Calculations on a surface Rh atom (bonded to 9 Rh, and to Al of the adsorbate; level with the adsorbate-free surface's top heavy atom; one of 3 alike) beside the adsorbed product of the step AlMe2* → AlMe* + Me* (earlier: AlMe3 monomer dissociates at its bond to Me) on adsorbate-free Rh (111) facet (adsorbate coverage of 1.01 per nm²) with r²SCAN ΔSCF on r²SCAN+rVV10 geometries (remark: its lab check passed, but had no case like this; the product may have lower forms) yield an EB(Rh 3d5/2) (EF = 0, calibrated to one experimental line) of 306.87 eV, a Rh 3d5/2 CLS relative to the substrate component of -0.35 eV, an initial-state Rh 3d5/2 chemical shift referenced to the substrate signal of -0.49 eV and a Rh 3d5/2 core-level shift from the substrate line (final-state part only) of 0.14 eV.